DFT results

According to r2SCAN, FeCoIr (I4mm) has a DOS(E_F) (with SOC) of 0.55 per eV per atom and a binding energy per atom relative to free atoms (SOC included) of 5.32 eV per atom.
According to r2SCAN, MgCoSn (Pnma) has a DOS(E_F) (with SOC) of 0.29 per eV per atom.
At the r2SCAN+rVV10 level, La4IrTeS2 (P2/m) shows a DOS(E_F) (with SOC) of 0.62 per eV per atom.
At the r2SCAN level, HfTiMoCu (P4mm) shows a DOS(E_F) (with SOC) of 0.87 per eV per atom.
According to r2SCAN, Sc2IrSi3 (Cm) has a DOS(E_F) (with SOC) of 0.53 per eV per atom and a binding energy per atom relative to free atoms (SOC included) of 5.57 eV per atom.
At the r2SCAN level, IrPtP (P2_1/c) shows a DOS(E_F) (with SOC) of 0.29 per eV per atom and a binding energy per atom relative to free atoms (SOC included) of 5.38 eV per atom.
At the r2SCAN level, Sc8P3Te3Se (R-3m) shows a DOS(E_F) (with SOC) of 0.46 per eV per atom.
According to r2SCAN, Ca3Np2PuN6 (C2/m) has a DOS(E_F) (with SOC) of 0.42 per eV per atom.
According to r2SCAN, Pt4B (P4/nmm) has a DOS(E_F) (with SOC) of 0.55 per eV per atom and a binding energy per atom relative to free atoms (SOC included) of 5.46 eV per atom.
At the r2SCAN level, Rh4GeSb3 (Pm) shows a DOS(E_F) (with SOC) of 0.38 per eV per atom.
At the r2SCAN level, Hf3ZrSb2As2 (P3m1) shows a DOS(E_F) (with SOC) of 0.24 per eV per atom.
According to r2SCAN+rVV10, Cs3Pb2Br9 (P-3m1) has a DOS(E_F) (with SOC) of 0.08 per eV per atom.
According to r2SCAN, PtInTe (Pca21) has a DOS(E_F) (with SOC) of 0.57 per eV per atom.
At the r2SCAN level, Ca2NiIr3Si4 (P-4m2) shows a DOS(E_F) (with SOC) of 0.56 per eV per atom and a binding energy per atom relative to free atoms (SOC included) of 5.50 eV per atom.
According to r2SCAN, Co4PdPt4 (I4/mmm) has a DOS(E_F) (with SOC) of 0.75 per eV per atom.
According to r2SCAN, ZrOsP (P-62m) has a DOS(E_F) (with SOC) of 0.54 per eV per atom and a binding energy per atom relative to free atoms (SOC included) of 6.59 eV per atom.
According to r2SCAN, Ag3GeI2F6 (C2/m) has a DOS(E_F) (with SOC) of 0.47 per eV per atom.
At the r2SCAN level, TlFeCrS3 (P2_1/m) shows a DOS(E_F) (with SOC) of 0.13 per eV per atom.
According to r2SCAN+rVV10, Ba2Sr4Sb3O2 (I4/mmm) has a DOS(E_F) (with SOC) of 0.43 per eV per atom.
According to r2SCAN, TaRuRhGa (I-4m2) has a DOS(E_F) (with SOC) of 0.26 per eV per atom.
At the r2SCAN+rVV10 level, BaPdSb (P6_3/mmc) shows a DOS(E_F) (with SOC) of 0.71 per eV per atom.
At the r2SCAN level, Sc6Sb2TeSe3 (C2/m) shows a DOS(E_F) (with SOC) of 0.49 per eV per atom.
According to r2SCAN+rVV10, SnBiSb2 (P4/mmm) has a DOS(E_F) (with SOC) of 0.57 per eV per atom.
At the r2SCAN level, La2Rh3IrAs4 (P-4m2) shows a DOS(E_F) (with SOC) of 0.55 per eV per atom.